{"formula": "bare Ir(111) slab", "case": "surface Ir atom (bonded to 9 Ir, and to C of the adsorbate; 0.1 Å above the adsorbate-free surface's top heavy atom) beside intact adsorbed pyridine, areal coverage of 0.98 per square nanometer", "xc": "PBEsol ΔSCF on r2SCAN+rVV10 geometries", "remark": "its lab check passed, but had no case like this", "Ir 4f7/2 binding energy (referenced to the Fermi level, calibrated to one measured line) [eV]": 60.44, "Ir 4f7/2 chemical shift referenced to the substrate's own Ir 4f7/2 line [eV]": -0.37}